With HSE06+D3(BJ), we obtain for Pt1 S2 Se2 Zr1 [P-3m1] an elastic constant C33 of 51.18 GPa, an elastic constant C44 of 22.09 GPa and a Poisson's ratio (Hill average) of 0.226. Calculations on dimolybdenum boride (Mo2B) [P-31m] with GGA-PBEsol yield an elastic constant C33 of 428.2 GPa, an elastic constant C44 of 162.6 GPa, a highest zone-centre vibration of the computed cell of 715.7 cm⁻¹, a Poisson's ratio (Hill average) of 0.284, a longitudinal speed of sound in a polycrystal of 7.195 km/s and a transverse speed of sound in a polycrystal of 3.948 km/s. Calculations on intermetallic Y3IrAg2 [P-3m1] with HSE06 yield an elastic constant C33 of 136.5 GPa, an elastic constant C44 of 35.30 GPa, a Poisson's ratio (Hill average) of 0.327, a longitudinal speed of sound in a polycrystal of 4.009 km/s, a transverse speed of sound in a polycrystal of 2.030 km/s and an elastic Debye temperature of 240.4 K. With LDA, we obtain for SrTaO3 (strontium tantalum oxide) [P4/mbm] an elastic constant C33 of 455.8 GPa, an elastic constant C44 of 62.18 GPa, a Poisson's ratio (Hill average) of 0.302, a longitudinal speed of sound in a polycrystal of 6.174 km/s, a transverse speed of sound in a polycrystal of 3.291 km/s and an elastic Debye temperature of 470.9 K. With HSE06, we obtain for TiVN (titanium vanadium nitride) [P4/nmm] an elastic constant C33 of 485.9 GPa, an elastic constant C44 of 145.4 GPa, a Poisson's ratio (Hill average) of 0.257, a longitudinal speed of sound in a polycrystal of 8.854 km/s, a transverse speed of sound in a polycrystal of 5.066 km/s and an elastic Debye temperature of 758.2 K. Calculations on intermetallic TiAu2Ga [P63/mmc] with GGA-PBEsol yield an elastic constant C33 of 238.7 GPa, an elastic constant C44 of 39.53 GPa, a Poisson's ratio (Hill average) of 0.369, a longitudinal speed of sound in a polycrystal of 4.077 km/s, a transverse speed of sound in a polycrystal of 1.854 km/s and an elastic Debye temperature of 241.7 K. Calculations on Ge2 La1 Pt1 Si1 [I4mm] with rev-vdW-DF2 yield an elastic constant C33 of 147.7 GPa, an elastic constant C44 of 48.22 GPa, a Poisson's ratio (Hill average) of 0.312, a longitudinal speed of sound in a polycrystal of 4.340 km/s, a transverse speed of sound in a polycrystal of 2.268 km/s and an elastic Debye temperature of 277.6 K. With GGA-PBEsol, we obtain for Ta2Nb3Ge (tantalum niobium germanide) [R-3m] an elastic constant C33 of 334.2 GPa, an elastic constant C44 of 67.25 GPa, a Drude plasma energy (mean over directions) of 4.076 eV, a Drude plasma energy (in the basal plane) of 4.132 eV, a Drude plasma energy (along c) of 3.961 eV and a resistivity times mean free path, ρλ (mean over directions) of 11.99 10⁻¹⁶ Ω m². With HSE12s, we obtain for Ni2AgIn [P4/mmm] an elastic constant C33 of 154.8 GPa, an elastic constant C44 of 82.36 GPa, a Poisson's ratio (Hill average) of 0.338, a longitudinal speed of sound in a polycrystal of 4.442 km/s, a transverse speed of sound in a polycrystal of 2.198 km/s and an elastic Debye temperature of 302.0 K. With LDA, we obtain for PbGe5 [P3m1] an elastic constant C33 of 126.8 GPa, an elastic constant C44 of 36.09 GPa, a Poisson's ratio (Hill average) of 0.236, a longitudinal speed of sound in a polycrystal of 4.165 km/s, a transverse speed of sound in a polycrystal of 2.448 km/s and an elastic Debye temperature of 279.0 K. Calculations on CuTiGe (copper titanium germanide) [I4/mmm] with GGA-PBEsol yield an elastic constant C33 of 289.0 GPa, an elastic constant C44 of 68.63 GPa, a Drude plasma energy (mean over directions) of 3.754 eV, a Drude plasma energy (in the basal plane) of 3.969 eV, a Drude plasma energy (along c) of 3.281 eV and a resistivity times mean free path, ρλ (mean over directions) of 17.12 10⁻¹⁶ Ω m². With GGA-PBEsol, we obtain for KSrBiBr6 (potassium strontium bismuth bromide) [P312] an elastic constant C33 of 9.84 GPa, an elastic constant C44 of 4.43 GPa, a Poisson's ratio (Hill average) of 0.339, a longitudinal speed of sound in a polycrystal of 2.038 km/s, a transverse speed of sound in a polycrystal of 1.005 km/s and an elastic Debye temperature of 99.41 K. Calculations on CrTiWN3 (chromium titanium tungsten nitride) [P3m1] with HSE06 yield an elastic constant C33 of 842.5 GPa, an elastic constant C44 of 204.8 GPa, a Poisson's ratio (Hill average) of 0.219, a longitudinal speed of sound in a polycrystal of 8.305 km/s, a transverse speed of sound in a polycrystal of 4.982 km/s and an elastic Debye temperature of 784.1 K. Calculations on IrWO4 (iridium tungsten oxide) [I41md] with GGA-PBEsol yield an elastic constant C33 of 478.9 GPa, an elastic constant C44 of 81.79 GPa, a Poisson's ratio (Hill average) of 0.367, a longitudinal speed of sound in a polycrystal of 5.875 km/s, a transverse speed of sound in a polycrystal of 2.693 km/s and an elastic Debye temperature of 406.6 K. With GGA-PBEsol, we obtain for intermetallic W4Ru [I4/m] an elastic constant C33 of 466.6 GPa, an elastic constant C44 of 150.5 GPa, a Drude plasma energy (mean over directions) of 5.758 eV, a Drude plasma energy (in the basal plane) of 5.397 eV, a Drude plasma energy (along c) of 6.420 eV and a resistivity times mean free path, ρλ (mean over directions) of 7.503 10⁻¹⁶ Ω m². Calculations on intermetallic ScZrBi [P4/nmm] with r²SCAN yield an elastic constant C33 of 156.1 GPa, an elastic constant C44 of 29.28 GPa and a Poisson's ratio (Hill average) of 0.321. With rVV10, we obtain for ZrTi2Se6 (zirconium titanium selenide) [R-3] an elastic constant C33 of 42.80 GPa, an elastic constant C44 of 12.19 GPa and a Poisson's ratio (Hill average) of 0.250. With HSE06, we obtain for Ba2CaScSb2 (barium calcium scandium antimonide) [P-4m2] an elastic constant C33 of 27.50 GPa, an elastic constant C44 of 5.24 GPa and a Poisson's ratio (Hill average) of 0.280. With SOGGA, we obtain for Cs2CdCl2Br2 [I4/mmm] an elastic constant C33 of 31.44 GPa, an elastic constant C44 of 3.08 GPa, a Poisson's ratio (Hill average) of 0.330, a longitudinal speed of sound in a polycrystal of 2.563 km/s, a transverse speed of sound in a polycrystal of 1.291 km/s and an elastic Debye temperature of 132.6 K. With GGA-PBEsol, we obtain for intermetallic Ta2W4Mo [R-3m] an elastic constant C33 of 413.9 GPa, an elastic constant C44 of 138.3 GPa, a Poisson's ratio (Hill average) of 0.306, a longitudinal speed of sound in a polycrystal of 5.076 km/s, a transverse speed of sound in a polycrystal of 2.684 km/s and an elastic Debye temperature of 353.8 K. With GGA-PBEsol, we obtain for intermetallic Ag5Y [P4/mmm] an elastic constant C33 of 122.8 GPa, an elastic constant C44 of 43.68 GPa, a Drude plasma energy (mean over directions) of 5.661 eV, a Drude plasma energy (in the basal plane) of 5.341 eV, a Drude plasma energy (along c) of 6.251 eV and a resistivity times mean free path, ρλ (mean over directions) of 12.55 10⁻¹⁶ Ω m². With GGA-PBEsol, we obtain for LaMo2Si2C [P4/mmm] an elastic constant C33 of 300.3 GPa, an elastic constant C44 of 96.67 GPa, a Drude plasma energy (mean over directions) of 3.668 eV, a Drude plasma energy (in the basal plane) of 3.818 eV, a Drude plasma energy (along c) of 3.347 eV and a resistivity times mean free path, ρλ (mean over directions) of 15.87 10⁻¹⁶ Ω m². With WC, we obtain for intermetallic SrZn2Al2 [P4/mmm] an elastic constant C33 of 113.5 GPa, an elastic constant C44 of 61.15 GPa, a Poisson's ratio (Hill average) of 0.197, a longitudinal speed of sound in a polycrystal of 5.339 km/s, a transverse speed of sound in a polycrystal of 3.281 km/s and an elastic Debye temperature of 397.1 K. Calculations on intermetallic Ta2V2WMo [P4mm] with GGA-PBEsol yield an elastic constant C33 of 347.6 GPa, an elastic constant C44 of 23.38 GPa, a Poisson's ratio (Hill average) of 0.412, a longitudinal speed of sound in a polycrystal of 4.611 km/s, a transverse speed of sound in a polycrystal of 1.780 km/s and an elastic Debye temperature of 242.0 K. With LDA, we obtain for Br1 Cd1 I2 K1 [P4/mmm] an elastic constant C33 of 55.27 GPa, an elastic constant C44 of 8.21 GPa, a Poisson's ratio (Hill average) of 0.319, a longitudinal speed of sound in a polycrystal of 3.122 km/s, a transverse speed of sound in a polycrystal of 1.608 km/s and an elastic Debye temperature of 161.6 K. With GGA-PBEsol, we obtain for Al1 As3 In4 P2 [R3m] an elastic constant C33 of 118.7 GPa, an elastic constant C44 of 27.13 GPa, a Poisson's ratio (Hill average) of 0.288, a Vickers hardness (empirical estimate) of 4.673 GPa, a longitudinal speed of sound in a polycrystal of 4.584 km/s and a transverse speed of sound in a polycrystal of 2.501 km/s. With GGA-PBEsol, we obtain for Ba3GaO5 (barium gallium oxide) [I4/mcm] an elastic constant C33 of 132.2 GPa, an elastic constant C44 of 41.34 GPa, a Poisson's ratio (Hill average) of 0.309, a longitudinal speed of sound in a polycrystal of 4.404 km/s, a transverse speed of sound in a polycrystal of 2.316 km/s and an elastic Debye temperature of 301.9 K. Calculations on intermetallic LaPt5Al2 [I4/mmm] with r²SCAN yield an elastic constant C33 of 214.9 GPa, an elastic constant C44 of 46.35 GPa, a Poisson's ratio (Hill average) of 0.376, a longitudinal speed of sound in a polycrystal of 3.933 km/s, a transverse speed of sound in a polycrystal of 1.753 km/s and an elastic Debye temperature of 230.6 K. Calculations on intermetallic BaAu2In2 [I4/mmm] with GGA-PBEsol yield an elastic constant C33 of 88.88 GPa, an elastic constant C44 of 28.03 GPa, a Poisson's ratio (Hill average) of 0.363, a longitudinal speed of sound in a polycrystal of 3.040 km/s, a transverse speed of sound in a polycrystal of 1.409 km/s and an elastic Debye temperature of 160.8 K. Calculations on Ti3VAl2C2 (titanium vanadium aluminum carbide) [P3m1] with GGA-PBEsol yield an elastic constant C33 of 287.4 GPa, an elastic constant C44 of 127.5 GPa, a Poisson's ratio (Hill average) of 0.188, a longitudinal speed of sound in a polycrystal of 8.496 km/s, a transverse speed of sound in a polycrystal of 5.265 km/s and an elastic Debye temperature of 733.7 K. Calculations on B2 In1 N2 P1 [I-4m2] with r²SCAN yield an elastic constant C33 of 394.9 GPa, an elastic constant C44 of 105.4 GPa, a Poisson's ratio (Hill average) of 0.249, a Vickers hardness (empirical estimate) of 17.35 GPa, a longitudinal speed of sound in a polycrystal of 8.290 km/s and a transverse speed of sound in a polycrystal of 4.790 km/s. Calculations on Pt4 S7 Te1 [R3m] with r²SCAN yield an elastic constant C33 of 111.1 GPa, an elastic constant C44 of 28.09 GPa, a Poisson's ratio (Hill average) of 0.286, a longitudinal speed of sound in a polycrystal of 3.653 km/s, a transverse speed of sound in a polycrystal of 1.998 km/s and an elastic Debye temperature of 237.5 K.